Simulation summary

At the vdW-DF3-opt2 level, ordered KHgAs₀.₅Sb₀.₅ [P3m1] (remark: doubtful: it includes the strain energy of another functional's geometry) shows a ΔH_f of -0.4 eV per atom. According to DFT-HSE06, Zn₃Sb₂O₆ [P2₁/c] (remark: doubtful: it includes the strain energy of another functional's geometry) has a ΔH_f of -1.4 eV per atom. According to WC, MgAg₈Sn₂ [C2/m] (remark: doubtful: it includes the strain energy of another functional's geometry) has a ΔH_f of -0.1 eV per atom. According to rVV10+SOC, Zr₃ZnP [Cmcm] has a ΔH_f of -0.6 eV per atom. According to MACE-MPA-0 (machine-learned potential), Mn₃FeB₄ [Pm] has a ΔH_f of -0.5 eV per atom. At the DFT-HSE06 level, LaYGa2 [P4/mmm] (remark: doubtful: it includes the strain energy of another functional's geometry) shows a ΔH_f of -0.7 eV per atom. According to DFT-r2SCAN, MnFe₄Pt₂Ni₃ [P4mm] has a ΔH_f of -0.2 eV per atom. According to DFT-HSE06, Sr₄AsP₃F₄ [Cm] has a ΔH_f of -2.4 eV per atom. At the DFT-r2SCAN level, Ag₃AuC₄N₄S₄ [P1] shows a ΔH_f of 0.2 eV per atom. According to PET-OMAD-S (machine-learned potential), Nb5In [P4/mmm] has a ΔH_f of 0.0 eV per atom. According to DFT-HSE06, PdCuIn₄ [I422] (remark: doubtful: it includes the strain energy of another functional's geometry) has a ΔH_f of -0.3 eV per atom. According to MS-PBEl, ordered Pt₃Si₀.₇₅Ge₀.₂₅ [Cm] (remark: doubtful: it includes the strain energy of another functional's geometry) has a ΔH_f of -0.5 eV per atom. At the r²SCAN+rVV10 level, Sn4Zn4Te5Se3 [Cmm2] (remark: doubtful: it includes the strain energy of another functional's geometry) shows a ΔH_f of -0.4 eV per atom. At the rVV10 level, a sheet of Ca₃Cu₂O₄Br₂ [I4/mmm] (1 ML) shows a ΔH_f of -2.1 eV per atom. According to PET-OMat-S (machine-learned potential), ordered Ba₀.₇₅Ca₀.₂₅MgPH [I4mm] has a ΔH_f of -0.8 eV per atom. According to DFT-r2SCAN, CsAgPbF6 [P312] has a ΔH_f of -2.2 eV per atom. According to DFT (LDA), ordered Bi₂Se₀.₅Te₂.₅ [P2/m] has a ΔH_f of -0.2 eV per atom. According to mBEEF, YZn₂Ge₂ [Cmcm] (remark: doubtful: it includes the strain energy of another functional's geometry) has a ΔH_f of -0.4 eV per atom. According to SevenNet-l3i5 (machine-learned potential), W6Mo [I4/mmm] has a ΔH_f of 0.0 eV per atom. At the DFT (LDA) level, Na2TiTeO6 [R3] (remark: doubtful: it includes the strain energy of another functional's geometry) shows a ΔH_f of -2.3 eV per atom. According to OFR2, GaNbO₄ [P2/c] has a ΔH_f of -2.4 eV per atom. At the DFT-r2SCAN level, TaNb3S8 [Immm] shows a ΔH_f of -1.1 eV per atom. At the DFT-r2SCAN level, PdNb₂S₆ [C2/m] (remark: doubtful: it includes the strain energy of another functional's geometry) shows a ΔH_f of -1.0 eV per atom. According to r²SCAN+rVV10, FeCo₃B₄ [Pm] (remark: doubtful: it includes the strain energy of another functional's geometry) has a ΔH_f of -0.3 eV per atom. According to DFT-HSE06, ordered Al₀.₅Ga₀.₅BiO₄ [Immm] has a ΔH_f of -1.5 eV per atom. According to SevenNet-l3i5+D3(BJ) (machine-learned potential), CdMgZn4Te6 [Cm] has a ΔH_f of -0.4 eV per atom. According to DFT-r2SCAN, ordered BaSr₀.₇₅Ca₀.₂₅Bi [I-42m] has a ΔH_f of -0.9 eV per atom. According to DFT-PBEsol, La₂Ni₂Zn [Immm] has a ΔH_f of -0.3 eV per atom. According to rVV10, Ga₂Te₃Se₂ [C2/m] has a ΔH_f of -0.3 eV per atom. At the DFT-r2SCAN level, V3Cr2 [I4/mmm] shows a ΔH_f of 0.0 eV per atom. According to PET-MAD-S 1.6 (machine-learned potential), ordered In₂Se₀.₂₅S₀.₇₅ [Cm] has a ΔH_f of -0.4 eV per atom. At the DFT (LDA) level, Pt₇Pd₂ [P-31m] (remark: doubtful: it includes the strain energy of another functional's geometry) shows a ΔH_f of 0.0 eV per atom.